First-principles data

Q: What does DFT (r2SCAN) give for GaAuY (space group #12)?
A: The bulk modulus B$_{0}$ is 100 GPa.